orthorhombic Pt$_{3}$Cs$_{2}$S$_{4}$ (space group Fmmm, orthorhombic) / r²SCAN+rVV10 / vibrational free energy (50 K): 31 meV/atom / vibrational free energy (100 K): 25 meV/atom / vibrational free energy (200 K): 2 meV/atom / vibrational free energy (298 K): -32 meV/atom / vibrational free energy (600 K): -178 meV/atom / vibrational free energy (1000 K): -431 meV/atom